Calculated properties

crystal  theory  first-electron thermal trap depth below the CBM [eV]
threefold vacancy beside Sr in HfO2 at Δμ(O) = −1.9 eV  VASP (PBEsol, Makov-Payne)  0.977